DFT results

Within r2SCAN on r2SCAN+rVV10 geometries, a surface O atom (bonded to 2 Al, and to Si of the adsorbate; 0.2 Å above the adsorbate-free surface's top heavy atom) beside intact adsorbed SiH2I2 on bare α-Al2O3(0001) (coverage 0.73 per nm²) (remark: at best metastable, as a reacted form is lower) is found to have a ground-state q_Bader(O) of -1.66 e and a final-state partial charge on O from Bader analysis, including the charge of the core hole of -0.98 e. A surface O atom (bonded to H and Si, and to Ga of the adsorbate; donating an H bond to O; 0.1 Å below the adsorbate-free surface's top heavy atom) beside the adsorbed product of the step O-H* + GaEt3 → O-GaEt2* + C2H6 on α-cristobalite SiO2(101) with 4.9 single silanols per nm² (coverage 0.61 per nm²) was studied in r2SCAN on r2SCAN+rVV10 geometries (remark: the product may have lower forms), where its ground-state q_Bader(O) equals -1.47 e and its final-state partial charge on O from Bader analysis, including the charge of the core hole equals -0.89 e.